First-principles data

Compound	Symmetry	System	Method	Remark	Result
tetragonal AlGeY	I41md, #109	-	MS2	doubtful	electronic density of states near the Fermi level (within about 0.2 eV) 0.119 states/eV per atom
rhombohedral PbSeTeZn	R3m, #160	P = 2 GPa	DFT-PBE	-	electronic density of states near the Fermi level (within about 0.2 eV) 0.066 states/eV per atom
ZrPt3Si3Ge	Pm	at 4 GPa	DFT-PBE	-	electronic density of states near the Fermi level (within about 0.2 eV) 0.421 states/eV per atom
B2 RuSi	-	-	BLYP	doubtful	electronic density of states near the Fermi level (within about 0.2 eV) 0.141 states/eV per atom
CaCu5-type Pt5Sr	-	-	DFT-PBEsol	-	electronic density of states near the Fermi level (within about 0.2 eV) 0.590 states/eV per atom
trigonal P2ScTa	P-3m1, #164	-	DFT-r2SCAN	-	electronic density of states near the Fermi level (within about 0.2 eV) 0.307 states/eV per atom
hexagonal N2NbTa	P-6m2, #187	+2.4% (10-10) biaxial strain	revTPSS	-	electronic density of states near the Fermi level (within about 0.2 eV) 0.176 states/eV per atom; average vF 4.207 10⁵ m/s
monoclinic Ga2In2N3Sb	Pm, #6	-	DFT-PBE	-	electronic density of states near the Fermi level (within about 0.2 eV) 0.127 states/eV per atom
1T-NbSe2	-	-	DFT (LDA)	-	electronic density of states near the Fermi level (within about 0.2 eV) 0.523 states/eV per atom; average vF 5.342 10⁵ m/s
tetragonal Co2NiRh	P4/mmm, #123	-	WC	-	electronic density of states near the Fermi level (within about 0.2 eV) 1.305 states/eV per atom; average vF 2.831 10⁵ m/s; spin polarization around the Fermi energy -52.07 %; largest single-site spin moment (m_max) 1.793 μ_B
trigonal MoN2Ti	P3m1, #156	-	WC	-	electronic density of states near the Fermi level (within about 0.2 eV) 0.559 states/eV per atom; largest single-site spin moment (m_max) 0.001 μ_B
monoclinic Au3BiIn2	C2/m, #12	-	WC	-	electronic density of states near the Fermi level (within about 0.2 eV) 0.375 states/eV per atom